First-principles data

| formula | system | method | result |
|---|---|---|---|
| H–Si(110) (one H on each surface Si) | ordered monolayer of the alkene C6H12 (Si-H* + R-CH=CH2 → Si-CH2CH2R*, R = butyl), molecular coverage 3.19 nm⁻², 2 per periodic cell | rev-vdW-DF2 | count of tail torsion angles in the gauche state 0 per cell; mean number of adsorbate–substrate bonds 1 per molecule; average C(molecule)–Si(surface) bond distance 1.92 Å |
| pristine Ni(111) | ordered monolayer of the carboxylic acid C12H25NO2 (R-COOH → RCOO* + ½ H2, R = 11-aminoundecyl), molecular coverage 3.85 nm⁻², 1 per periodic cell | rev-vdW-DF2 | count of tail torsion angles in the gauche state 0 per cell; mean number of adsorbate–substrate bonds 2 per molecule; average O(molecule)–Ni(surface) bond distance 1.94 Å |
| clean (10-10) facet of GaN | ordered monolayer of the carboxylic acid C19H38O2 (R-COOH → RCOO* + H*, R = octadecyl, H* on a surface anion), molecular coverage 3.04 nm⁻², 1 per periodic cell | rev-vdW-DF2 | count of tail torsion angles in the gauche state 0 per cell; mean number of adsorbate–substrate bonds 2 per molecule; average O(molecule)–Ga(surface) bond distance 1.98 Å |